compound & symmetry & case & measured & functional & result \\
\hline
anatase (TiO$_{2}$) & - & under an applied pressure of 5 GPa & TiO2 (rutile, P42/mnm) at ambient pressure: Poisson's ratio = 0.28, longitudinal speed of sound = 9.26 km/s (polycrystal, Hill average from single-crystal data), transverse speed of sound = 5.137 km/s (single crystal, 298 K, Hill average from single-crystal constants, ultrasonic pulse), Debye temperature = 780 K (low-temperature limit) & PET-OMAD-S (machine-learned potential) & single-crystal elastic constant C44 39.37 GPa; ν$_{H}$ 0.369; polycrystalline longitudinal sound velocity 8.236 km s⁻¹; polycrystalline shear wave velocity 3.755 km s⁻¹; Debye temperature derived from elastic moduli 566.7 K \\
rhombohedral Ga2 N1 P1 & R3m & - & - & PET-OMAD-S (machine-learned potential) & single-crystal elastic constant C44 53.11 GPa; ν$_{H}$ 0.279; H$_{V}$ (empirical estimate) 8.469 GPa; polycrystalline longitudinal sound velocity 6.087 km s⁻¹; polycrystalline shear wave velocity 3.368 km s⁻¹; Debye temperature derived from elastic moduli 448.2 K \\